First-principles data

## GaAl6SiAs8 [Pmm2], far pair
r2SCAN+rVV10 results
remark: doubtful: it includes the strain energy of another functional's geometry
interaction energy of the pair (negative for attraction): -0.181 eV

## Ge$_{4}$Mg$_{4}$N$_{7}$S [P1, No. 1], large pair separation
optB86b-vdW results
remark: doubtful: it includes the strain energy of another functional's geometry
interaction energy of the pair (negative for attraction): -0.406 eV

## CdClMgO$_{5}$Zn$_{4}$ [P1, No. 1], large pair separation
PET-MAD-S 1.6 (machine-learned potential) results
interaction energy of the pair (negative for attraction): 0.713 eV

## Zr2Mo2S7Br [Pm], close pair
PBE+D3(BJ) results
interaction energy of the pair (negative for attraction): 0.048 eV

## N$_{8}$TiY$_{7}$ [Cm, No. 8], large pair separation
optB88-vdW results
remark: doubtful: it includes the strain energy of another functional's geometry
interaction energy of the pair (negative for attraction): -0.005 eV

## BiSi$_{15}$ [P1, No. 1], middle pair
PBEsol results
remark: doubtful: the reference from which the result counts may be unsound
interaction energy of the pair (negative for attraction): 0.319 eV

## Si9C8N [Cm], middle pair
PET-MAD-S 1.6 (machine-learned potential) results
interaction energy of the pair (negative for attraction): 0.685 eV

## Al$_{7}$AuSc$_{8}$ [I4/mmm, No. 139], dopants close together
CHGNet 0.3.0 (machine-learned potential) results
interaction energy of the pair (negative for attraction): -0.011 eV

## As$_{8}$Ga$_{7}$Hg [P$\bar{4}$m2, No. 115], large pair separation
PET-OMat-S (machine-learned potential) results
interaction energy of the pair (negative for attraction): 0.188 eV

## Hg$_{9}$P$_{2}$S$_{16}$Zn$_{9}$ [Cm, No. 8], middle pair
PBEsol results
remark: doubtful: the reference from which the result counts may be unsound
interaction energy of the pair (negative for attraction): -0.207 eV